{"formula": "SnFe3", "sg": "No. 225", "xc": "MACE-MPA-0 (machine-learned potential)", "formation energy per atom [eV/atom]": 0.09}